Simulation summary

| formula | space group | functional | result |
|---|---|---|---|
| K3SbI6 | P21/c | r²SCAN+rVV10 | mean Bader basin volume (K) 22.9 Å³; mean Bader basin volume (Sb) 22.9 Å³; mean Bader basin volume (I) 55.2 Å³ |
| Cs2SnBr2Cl2 | I4/mmm | r²SCAN+rVV10 | mean Bader basin volume (Cs) 40.5 Å³; mean Bader basin volume (Sn) 21.1 Å³; mean Bader basin volume (Br) 46.9 Å³; mean Bader basin volume (Cl) 31.9 Å³ |
| V2Te3 | P-1 | DFT (r2SCAN) | mean Bader basin volume (V) 12.1 Å³; mean Bader basin volume (Te) 34.0 Å³ |
| alpha-Sm2S3 | - | DFT (r2SCAN) | mean Bader basin volume (Sm) 17.4 Å³; mean Bader basin volume (S) 26.6 Å³ |
| Cs2PtI4Br2 | I4/mmm | r²SCAN+rVV10 | mean Bader basin volume (Cs) 37.5 Å³; mean Bader basin volume (Pt) 17.7 Å³; mean Bader basin volume (I) 44.2 Å³; mean Bader basin volume (Br) 36.8 Å³ |
| ScNb4S8 | P63/mmc | DFT (r2SCAN) | mean Bader basin volume (Sc) 10.3 Å³; mean Bader basin volume (Nb) 13.2 Å³; mean Bader basin volume (S) 23.6 Å³ |
| Ti4NbFe | C2/m | DFT (r2SCAN) | mean Bader basin volume (Ti) 12.8 Å³; mean Bader basin volume (Nb) 22.6 Å³; mean Bader basin volume (Fe) 21.2 Å³ |
| NbRuGa | P63/mmc | DFT (r2SCAN) | mean Bader basin volume (Nb) 13.8 Å³; mean Bader basin volume (Ru) 18.1 Å³; mean Bader basin volume (Ga) 13.4 Å³ |